First-principles data

Compound & Space group & Case & Theory & Remark & Result \\
\hline
Al$_2$InAs$_3$ & I-4m2, no. 119 & at the lattice parameters of InAl$_2$P$_3$ & HSE06 & - & calculated band gap 1.87 eV \\
GaPOTeSe$_2$ & P1, no. 1 & - & r²SCAN & - & lowest optical phonon at the zone centre (negative if imaginary) 43.87 cm⁻¹; mean electronic relative permittivity 6.038; long-wavelength refractive index (mean over directions) 2.457 \\
Ba2IrCu & R3m & +1.5% biaxial strain in the (0001) plane & PET-OMAD-S (machine-learned potential) & - & volume 35.4 Å³/atom \\
ZnNiTi$_4$ & P4/mmm, no. 123 & - & HSE06 & - & density of states within about 0.4 eV of the Fermi level 0.532 states/eV per atom \\
Na2AlF5 & P4/mmm & - & HSE06 & - & volume 13.6 Å³/atom \\
HfTa2Ti3N6 & P-6m2 & - & PET-OMat-S (machine-learned potential) & - & volume 10.3 Å³/atom \\
CuNa$_3$Cl$_4$ & I-42m, no. 121 & - & HSE06 & - & volume 27.1 Å³/atom \\
Ca3N2 & P-3m1 & -1.2% biaxial strain in the (10-10) plane & r²SCAN+D3(BJ)-ATM & - & energy relative to the unstrained cell 0.859 meV/atom; mean in-plane stress, positive in tension -0.671 GPa \\
Ag$_3$NiMg$_2$ & R-3m, no. 166 & - & PBEsol & - & density of states within about 0.2 eV of the Fermi level 0.450 states/eV per atom; shear modulus (Hill average) 34.68 GPa; Young's modulus (Hill average) 92.74 GPa; elastic constant C11 151.8 GPa; elastic constant C12 78.55 GPa; elastic constant C13 61.70 GPa \\
NaH$_3$N$_3$C$_3$O$_3$Cl & R3m, no. 160 & under biaxial strain of -1.5% in the (0001) plane & PBEsol & - & static dielectric constant 4.2 \\
Ga$_3$AlAs$_2$Bi$_2$ & P3m1, no. 156 & - & PBEsol & - & formation energy -0.08 eV/atom \\
SrZrPt2 & P4/mmm & - & PET-OMat-S (machine-learned potential) & - & shear modulus (Hill average) 33.07 GPa; Young's modulus (Hill average) 87.77 GPa; elastic constant C11 136.0 GPa; elastic constant C12 80.25 GPa; elastic constant C13 48.11 GPa; elastic constant C33 139.6 GPa \\
Nb$_2$HfO$_4$ & I4$_1$/amd, no. 141 & - & PBEsol & - & volume 10.9 Å³/atom \\
Ga2Al2PAs3 & R3m & on the lattice of In2Al2PAs3 & HSE06 & - & calculated smallest direct gap 1.233 eV \\
SnInCu$_{10}$ & C2/m, no. 12 & under biaxial strain of -2.4% in the (010) plane & OFR2 & doubtful & density of states within about 0.4 eV of the Fermi level 0.277 states/eV per atom \\
TiTaN$_2$ & P-62m, no. 189 & - & r²SCAN & - & calculated band gap 0.00 eV \\
SrGe$_2$Br$_5$Cl & Cm, no. 8 & - & r²SCAN & doubtful: it includes the strain energy of another functional's geometry & formation energy -1.30 eV/atom \\
HgZnPt$_2$Hf$_2$ & C2/m, no. 12 & - & optB86b-vdW & doubtful: it includes the strain energy of another functional's geometry & formation energy -0.75 eV/atom \\
Cs$_2$AsNO$_6$ & Pmm2, no. 25 & - & PBEsol & - & highest zone-centre vibration of the computed cell 1360 cm⁻¹ \\
Al$_3$In$_2$P$_4$As & Imm2, no. 44 & - & r²SCAN & - & lattice constant a 4.018 Å; lattice constant b 20.06 Å; lattice constant c 5.681 Å; density 3.695 g/cm³; mean distance to the nearest neighbour 2.414 Å; mean distance from Al to its 4 nearest neighbours 2.396 Å \\
BiAgSeF$_2$ & Cmcm, no. 63 & - & PET-MAD-S 1.6 (machine-learned potential) & - & highest zone-centre vibration of the computed cell 366.0 cm⁻¹ \\
Sc$_4$Sb$_3$Se & Pmm2, no. 25 & - & PBEsol & - & lowest optical phonon at the zone centre (negative if imaginary) 74.19 cm⁻¹ \\
Sn2TaNbO7 & Cm & +2% uniaxial strain along [001] & r²SCAN & doubtful: two programs disagree under PBEsol & longest distance from Sn to its first shell of neighbours 2.670 Å \\
AuCu2In & P4/mmm & on the lattice of AuAg2In & HSE06 & - & density of states within about 0.2 eV of the Fermi level 0.251 states/eV per atom; mean Fermi velocity 13.77 10⁵ m/s \\